Computed values

DFT (LDA) predicts that Pt₃NbS₆Se₂ (P3m1) has a D(E) averaged from about 0.4 eV below to about 0.4 eV above E_F of 0.237 states/eV per atom.
hybrid DFT (HSE06) predicts that BiIn₄Sb₂Se (I-42m) has a D(E) averaged from about 0.4 eV below to about 0.4 eV above E_F of 0.249 states/eV per atom and a highest Gamma-point phonon wavenumber of the calculated cell of 167.5 cm^-1.
hybrid DFT (HSE06) gives Pd₄Ru₂Sc₃Zr₃ (I4/mmm) (ε_biax = -0.8% in the (110) plane) a D(E) averaged from about 0.4 eV below to about 0.4 eV above E_F of 0.490 states/eV per atom, an energy difference ΔE with respect to the unstrained lattice of 1.917 meV atom⁻¹ and a mean in-plane stress (negative in compression) of -2.244 GPa.
rSCAN predicts that L11 AgPd has a D(E) averaged from about 0.4 eV below to about 0.4 eV above E_F of 0.770 states/eV per atom.